DFT results

Crystal & Case & Theory & Remark & ²H quadrupole coupling C_Q (eQV_zz/h) [MHz] & Quadrupole asymmetry parameter η \\
\hline
amorphous InGaZnO4 of low density (5.24 g/cm³) & H atom (of a hydroxyl; nearest O at 0.967 and 2.29 Å; its O has In at 2.12 Å (which has 5 O), Zn at 2.19 Å (5 O), In at 2.32 Å (5 O)) at interstitial H (charge -1; as a hydroxyl; nearest metals Zn at 2.4 Å, In at 2.7 Å, Zn at 2.8 Å, In at 2.9 Å and In at 2.9 Å) & DFT (r2SCAN) & such values missed their lab check, which had only other elements; a learned potential made the glass; it may ionize in a larger cell; metals trap two of the electrons, and in HSE06 such forms are almost never as stable as charge +1 & 0.294 & 0.03 \\